Calculated properties

| Formula | Symmetry | Theory | Mean atomic volume [Å3/atom] |
|---|---|---|---|
| In3GaPAs3 | Cm, No. 8 | DFT-r2SCAN | 26.3 |